Task: estimate the HSE06 result for C_O in pyrite-type tin(IV) oxide (remark: further charges may be stable).
Answer: E(+1/0) - E_VBM 2.57 eV and donor ionization energy (+1/0) 0.00 eV

Task: estimate the HSE06 result for H_i in Y(BH4)3 (yttrium tetrahydroborate) (space group Fm-3c).
Answer: E(+1/-1) - E_VBM 4.63 eV and E_CBM - E(+1/-1) 1.27 eV

Task: estimate the HSE06 result for Ru_i in monoclinic zirconium(IV) oxide (space group P21/c) (remark: further charges may be stable).
Answer: E(+4/+3) - E_VBM 1.10 eV, E_CBM - E(+4/+3) 4.16 eV, E(+3/+2) - E_VBM 1.78 eV, E_CBM - E(+3/+2) 3.47 eV, E(+2/+1) - E_VBM 2.88 eV and E_CBM - E(+2/+1) 2.38 eV

Q: What does HSE06 give for F_O in SrBi6O4(PO4)4 (space group P-1) (on the 2i (0.32, 0.91, 0.9) site) (remark: further charges may be stable)?
A: The E(+1/-1) - E_VBM is 3.75 eV and the E_CBM - E(+1/-1) is 1.18 eV.

Task: estimate the PBE0 result for N on O's site next to Ti on Ga's site in β-Ga2O3 (space group C2/m).
Answer: E(+2/+1) - E_VBM 1.76 eV and E(+1/0) - E_VBM 2.14 eV

Q: What does r2SCAN with HSE06 band edges give for Cl_S in Ag3Cu3P2S8 (space group P1) (1a site at (0.4, 0.5, 0.78))?
A: The E(+1/0) - E_VBM is 1.02 eV, the donor ionization energy (+1/0) is 1.31 eV, the acceptor ionization energy (0/-1) is 1.17 eV and the E_CBM - E(0/-1) is 1.17 eV.

Task: estimate the HSE06 result for Y_i in YAgTe2 (space group P-421m) (remark: further charges may be stable).
Answer: E(+3/+2) - E_VBM 0.90 eV, E_CBM - E(+3/+2) 0.54 eV, E(+2/+1) - E_VBM 1.30 eV and E_CBM - E(+2/+1) 0.15 eV

Q: What does r2SCAN+rVV10 with HSE06 band edges give for Sr on Ag's site in AgZnInTe3 (space group Cm)?
A: The E(+1/0) - E_VBM is 1.01 eV and the donor ionization energy (+1/0) is 0.01 eV.

Q: What does HSE06 give for La on Sr's site in SrMgGe (space group Pnma) (remark: further charges may be stable)?
A: The E(+1/0) - E_VBM is 0.39 eV and the donor ionization energy (+1/0) is 0.00 eV.

Q: What does r2SCAN+rVV10 with HSE06 band edges give for Vac_As in K2Mg2AsP (space group P4mm)?
A: The E(+2/+1) - E_VBM is 0.49 eV, the E_CBM - E(+2/+1) is 1.78 eV, the E(+1/0) - E_VBM is 2.04 eV and the donor ionization energy (+1/0) is 0.23 eV.

Q: What does HSE06 give for B on Si's site next to N on Si's site in diamond cubic Si (space group Fd-3m)?
A: The acceptor ionization energy (0/-1) is 0.97 eV and the E_CBM - E(0/-1) is 0.17 eV.

Task: estimate the r2SCAN with HSE06 band edges result for P_Y in cubic yttrium sesquioxide (space group Ia-3) (Wyckoff 24d, x = 0.28, y = 0, z = 0.25) (remark: further charges may be stable).
Answer: E(+2/0) - E_VBM 3.71 eV and E_CBM - E(+2/0) 1.94 eV